First-principles data

transition-state theory on rev-vdW-DF2//r2SCAN+rVV10 (no better than guessing on published processes) run on bare TiN(100) versus amorphous SiO2 with 4.1 OH per nm², initial uptake of RuO4 after the inhibitor ethanol (100 Pa; a full layer wherever it stays), precursor at 10 Pa (remark: this method missed its lab check on sticking probabilities; first steps on ideal surfaces, not a film's selectivity; one patch of a glass that a learned potential made; the limits are for a further step that takes 1 s or no time; the slab has a lower form; this approach missed its lab check on selectivity; uptake on TiN(100) is rough) finished: lower limit of the base-10 logarithm of the rate of uptake on TiN(100) relative to that on SiO2 at 150 °C = 12.2, lower limit of the base-10 logarithm of the rate of uptake on TiN(100) relative to that on SiO2 at 250 °C = 10.7, lower limit of the base-10 logarithm of the rate of uptake on TiN(100) relative to that on SiO2 at 350 °C = 9.6, log10(r_TiN(100)/r_SiO2) upper bound (150 °C) = 24.7, log10(r_TiN(100)/r_SiO2) upper bound (250 °C) = 23.1, log10(r_TiN(100)/r_SiO2) upper bound (350 °C) = 21.9